compound, symmetry, system, functional, remark, result
the aqueous reaction CH3COOH + Si(OH)3(OSiF3) → SiF3(OC(O)(CH3)) + Si(OH)4, -, "undissociated molecules at 1 mol/L in pure water, no explicit solvent", r2SCAN-D4/SMD//B3LYP-D4, checked against only a few measurements, Gibbs energy of reaction at 25 °C 39.7 kJ/mol
diamond (Fd-3m) with Bi on 3.12% of the C sites (5.5×10²¹ cm⁻³), -, "periodic array of neutral dopants, at the undoped r2SCAN lattice, no spin-orbit coupling", HSE06 on r2SCAN geometries, "this method missed its lab check; dopant states pin the Fermi level, so the carrier count is an estimate", calculated change in the band gap on doping (between the host-like band edges) -0.890 eV
Ru migration along a Σ3 [1-10](112) symmetric tilt boundary of bcc-Mo, -, -, r²SCAN, this method missed its lab check, migration barrier of the pair of substitutional Ru and a vacancy on Mo sites (along [1-10]) 1.45 eV; migration barrier of the pair of substitutional Ru and a vacancy on Mo sites (along [11-1]) 1.46 eV
monoclinic ZrO2, -, "La_Zr-F_i pair, most favourable atomic arrangement for each defect charge", HSE06, not checked against measurements, "relaxation volume (charge -2, Fermi level at the valence band top) 15.0 Å³; relaxation volume (charge -2, Fermi level at the conduction band bottom) 16.1 Å³; slope of the formation energy with tensile biaxial strain in the (001) plane (charge -2, Fermi level at the valence band top) -273 meV/%; slope of the formation energy with tensile strain under uniaxial stress along [100] (charge -2, Fermi level at the valence band top) -105 meV/%"
bond-breaking step HCHO* → CH2* + oxygen adatom on rhodium (111) with a preadsorbed PF3 density of 3.0 nm⁻², -, cell cross-section 1.01 nm^2, RPBE//rev-vdW-DF2, any barrier to entering the layer is left out, energy of the transition state relative to the gas-phase reactant 0.85 eV
a 5-atom Ag cluster on β-Si3N4(10-10) with 4.5 NH2 and 4.5 NH per nm², -, lowest flat-lying form, r2SCAN+rVV10, -, shortest Ag-Ag distance within the cluster 2.60 Å; shortest distance to a surface N atom 2.26 Å; net Bader charge on the cluster -0.09 e; net Hirshfeld spin moment on the cluster 0.8 μB; adhesion energy against the free cluster frozen in this shape (positive if bound) 3.47 eV
MoSi2, I4/mmm, interstitial Be diffusion, r²SCAN, not checked against measurements; may not be converged with the cell's size, solution energy at the highest saddle (against bulk Be) 5.12 eV
amorphous HfO2 with 6.7 OH per nm², -, "reaction O-H* + ZnEt2 → O-ZnEt* + C2H6 (first ligand exchange), 1.19 nm² cell", r2SCAN+rVV10, one patch of a glass that a learned potential made, H-C distance at the transition state (a bond that the reaction forms) 1.46 Å; Zn-O distance at the transition state (a bond that the reaction forms) 2.64 Å; O-H distance at the transition state (a bond that the reaction breaks) 1.21 Å; Zn-C distance at the transition state (a bond that the reaction breaks) 2.11 Å; lower bound on the transition state's imaginary frequency 1027 cm-1
amorphous In2O3, -, "O atom (neighbours In at 2.15 Å (which has 6 O), In at 2.17 Å (4 O), In at 2.18 Å (6 O), In at 2.24 Å (5 O); 2.6 Å from the defect) at an O vacancy with one H 2.1 Å away (charge -1; as H on metal; the missing O was bonded to 3 In; the metals nearest to the vacant site are In at 1.6 Å, In at 1.8 Å, In at 2.1 Å, In at 3.6 Å and In at 3.8 Å)", HSE06 on r2SCAN geometries, "such values missed their lab check; a learned potential made the glass; it may ionize in a larger cell; metals trap two of the electrons, and in HSE06 such forms are almost never as stable as charge +1", quadrupole coupling C_Q of ¹⁷O 2.17 MHz; field-gradient asymmetry η 0.73
gaseous Mo(NH2), -, name: amidomolybdenum, binary-encounter-Bethe (BEB) theory on G0W0 levels//ωB97X-D3(BJ), not checked against measurements; a structure keeps a stray imaginary mode, "electron-impact ionization rate coefficient (Maxwellian electrons, kT = 2 eV) 1.4e-15 m³/s; electron-impact ionization rate coefficient (Maxwellian electrons, kT = 3 eV) 6.8e-15 m³/s; electron-impact ionization rate coefficient (Maxwellian electrons, kT = 5 eV) 2.9e-14 m³/s; electron-impact ionization rate coefficient (Maxwellian electrons, kT = 10 eV) 1e-13 m³/s"
Ru2Al3, I4/mmm, "freestanding 0.36-nm-thick (101)-oriented thin film, 6 atomic layers, symmetric Al termination, as-cut d12 = 0.58 Å to the subsurface Al layer, T = 300 K, I ∥ [1-1-1]", r²SCAN, not checked against measurements; partly reconstructed from the ideal cut, ballistic conductance per width (Fermi level shifted by -0.2 eV) 2.15 G₀/nm; ballistic conductance per width (Fermi level shifted by -0.1 eV) 1.84 G₀/nm; ballistic conductance per width (Fermi level shifted by +0.1 eV) 1.43 G₀/nm; ballistic conductance per width (Fermi level shifted by +0.2 eV) 1.54 G₀/nm
a-InGaO (In:Ga = 2:1), -, "O atom (neighbours In at 2.02 Å (which has 5 O), In at 2.05 Å (5 O), In at 2.19 Å (6 O); 2.14 Å from the defect) at an O vacancy (charge +2; the missing O was bonded to 4 In; nearest metals In at 2.3 Å, In at 2.3 Å, In at 2.5 Å, In at 2.7 Å and Ga at 3.8 Å)", LAK with a full core hole on r2SCAN geometries, such values missed their lab check; a learned potential made the glass, shift of the onset of the O K-edge absorption (relative to the same atom without the defect) -0.97 eV; shift of the centroid of the O K-edge absorption (relative to the same atom without the defect) -0.13 eV